Compound & Symmetry & Case & Method & Remark & Result \\
\hline
In-Ga-Zn oxide (amorphous, 2:1:3 metal atomic ratio) & - & Ga atom (bonded to 4 O; 3.29 Å from the defect) at interstitial H (charge -1; as a hydroxyl; nearest metals Zn at 2.4 Å, Ga at 2.4 Å, Zn at 2.4 Å, Zn at 2.7 Å and Ga at 3.1 Å) & HSE06 on r2SCAN geometries & such values missed their lab check; a learned potential made the glass; it may ionize in a larger cell; metals trap two of the electrons, and in HSE06 such forms are almost never as stable as charge +1; the sign means little, as η is near 1 & quadrupole coupling C_Q of ⁷¹Ga 7.9 MHz \\
reaction Ir(cod)(Cp)* → Ir(cyclo[CCH2CH2CHCHCH2CH2CH])(Cp)* + H* on Ir(211) precovered with 7.7 O per nm² & - & 1.82 nm² cell, cod: 1,5-cyclooctadiene & rev-vdW-DF2 & this method missed its lab check on clean surfaces' barriers; the barrier may be too high, as the path starts above the reactants' lowest state; the barrier may be too low, as DFT didn't follow the whole path; any barrier to entering the layer is left out; DFT didn't follow the whole path & energy of the transition state relative to the gas-phase reactant -0.52 eV \\
•Al≡N3 dangling bond with an added H, near the interface of Si$_3$N$_4$ on polar-face Al$_{0.25}$Ga$_{0.75}$N & - & site in Al$_{0.25}$Ga$_{0.75}$N, distance to interface 1 = 0.7 Å, Al$_{0.25}$Ga$_{0.75}$N(0001) metal face next to Si$_3$N$_4$ & r2SCAN & one site in one model; a lower structure may be missing; a form with H as a separate proton is probably lower; not checked against measurements & binding energy (positive if bound) relative to a free H atom (charge 0 before and after) 3.65 eV; binding energy (positive if bound) relative to a free H atom (Fermi level at the VBM of Al0.25Ga0.75N) 1.13 eV \\
cubic AlNb$_3$ & Pm-3n, cubic & freestanding 0.45-nm-diameter nanowire oriented along the [111] direction, 8-atom Al$_2$Nb$_6$ repeat unit, axial transport at 300 K & RPBE on rescaled r2SCAN geometries & not checked against measurements; partly reconstructed from the ideal cut; functionals differ widely on its moments & ballistic conductance 0.997 G₀; ballistic conductance per cross-sectional area 0.487 ×10¹⁵ S/m²; ratio to the bulk's ballistic conductance per area 0.484; ratio to the bulk's conductivity (at the same constant relaxation time) 0.530; share of the ballistic conductance in the majority spin channel 50 % \\
cubic Mo$_3$Si & Pm-3n, cubic & point defect Ni$_\text{Si}$ & r2SCAN & - & Bader charge of Ni -0.57 e; magnetic moment of Ni 0 μB; relaxation volume -0.9 Å³; shortest Ni-Mo distance 2.72 Å \\
oxygen vacancy near the interface of silicon (001) with Al$_2$O$_3$ & - & at 0.5 Å from interface 2 into a-Al$_2$O$_3$ (bottom Si(001) face / a-Al$_2$O$_3$), site bonded to 1 Al plus 1 Si & r2SCAN & one site in one model; shallow levels aren't counted & stable charge across the gap of Si 0.00 e \\
vacancy-compensated Lu-doped Pca2₁ HfO$_2$, Lu on 6.25% of cation sites and vacancies on 1.56% of O sites & - & (001) film, equibiaxial strain +2%, one SQS realization, cell contents Hf$_{30}$Lu$_2$O$_{63}$ & LDA & not checked against measurements & lattice constant a 5.292 Å; lattice constant b 5.087 Å; lattice constant c 4.956 Å \\
gas-phase dissociative electron attachment e⁻ + SbCl2(OSiMe3) → SbCl(OSiMe3)⁻ + Cl & - & - & B2GP-PLYP-D3(BJ)//ωB97X-D3(BJ) & not checked against measurements & thermochemical threshold energy at 0 K 2.01 eV \\
the aqueous cleavage of the Zr-N bond of ZrF3-NH2 (a cluster model of the oxidised surface of a nitride of Zr) by HF with H3O⁺ & - & 3 further explicit waters, etchant at 1 mol/L, its parts already together, a path on which the metal first binds the new group & ωB97M-V/SMD//B3LYP-D4 & this method missed its lab check; the change with temperature is unreliable; the metal has fewer neighbors than in many solids, so may react far more easily than its film; the metal may hold too few waters; ωB97M-V's barriers on metals are below measured ones & Gibbs energy barrier at 80 °C (largest rise from the reactants or any minimum reached first) 52.4 kJ/mol; log10 of the Eyring rate per bond in s⁻¹ (80 °C, 1 mol/L of preassociated etchant) 5.1 \\
adsorbed AlH$_2$(acac) on NiAl(100) with Al termination & - & acac: acetylacetonate & detailed balance with unit sticking on optB88-vdW//rev-vdW-DF2 & the same calculation in rev-vdW-DF2 missed its lab check on binding energies; a bond is so stretched that an adsorbate may be little more than its pieces & log10 of the desorption rate constant in s⁻¹ (200 °C) -20.1; log10 of the desorption rate constant in s⁻¹ (300 °C) -13.1; log10 of the desorption rate constant in s⁻¹ (400 °C) -8.2 \\
cubic GaAs & F-43m, cubic & substitutional Sn on the Ga site at the Ga core of the undissociated 60° dislocation, Burgers vector 1/2⟨110⟩, line along ⟨110⟩, glide plane (111), core structure: glide set, with a 5/7 ring and a single period, one defect per 16.0 Å of line & dielectric-dependent r2SCAN hybrid on r2SCAN geometries & the same calculation in r2SCAN missed its lab check in Si; includes the potential of a charged line, which depends on the cell & binding energy to the dislocation (positive if they attract, Fermi level at mid-gap, charge -1 at the core and +1 in the bulk) 0.39 eV \\
vapor-phase abstraction reaction of Nb(CH$_3$O)$_5$ with chlorine atoms producing Nb(CH$_3$O)$_4$(HCHO) and HCl & - & - & ωB97M-V//ωB97X-D3(BJ) & this method missed its lab check on transition metals' reaction enthalpies & reaction enthalpy at 298 K -44.6 kJ/mol; Gibbs energy of reaction at 100 °C and 1 bar -56.3 kJ/mol; Gibbs energy of reaction at 200 °C and 1 bar -59.6 kJ/mol; Gibbs energy of reaction at 300 °C and 1 bar -63.1 kJ/mol; Gibbs energy of reaction at 400 °C and 1 bar -66.7 kJ/mol \\